DFT results

Q: What does r²SCAN give for Ti in an interstitial position (Ti$_{\mathrm{i}}$) in ordered Hf$_{0.5}$Zr$_{0.5}$O$_2$ (P$\bar{1}$) (an ordered alloy)?
A: The nearest-neighbor Ti-O distance (charge state -1) is 2.04 Å and the nearest-neighbor Ti-O distance (charge state -2) is 2.05 Å.